Calculated properties

formula; space group; system; method; remark; result; experiment
ordered W0.5Mo0.5Te2; Cm; -; GW (G₀W₀@PBE); -; calculated E_g^dir 1.238 eV; -
ordered Mg0.5Zn0.5O; Pmn21; -; PBEsol; doubtful: it includes the strain energy of another functional's geometry; relative energy vs. Pm ordering -1.734 meV/atom; -
In4Ga2PAs5; C2; -; PBE; -; formation energy per atom -0.27 eV per atom; -
HfNb3S8; C2/m; -; rev-vdW-DF2; -; N(E) within ~0.4 eV of E_F 0.466 states/eV per atom; -
ZrGe3O8; P2/m; -; MACE-MPA-0 (machine-learned potential); -; average volume per atom 10.6 A^3/atom; -
tetragonal ZrO2; -; -; PBEsol; -; energy difference ΔE with respect to the Pbcn phase -49.13 meV/atom; -
InGaO3; Cm; -; HSE03; -; calculated E_g^dir 2.554 eV; InGaO3 (β-Ga2O3 type, C2/m): band gap 3.3 eV (approximate)
Sc2V2PtCu; P4/mmm; at p = 4 GPa; PBEsol; -; N(E) within ~0.2 eV of E_F 0.905 states/eV per atom; -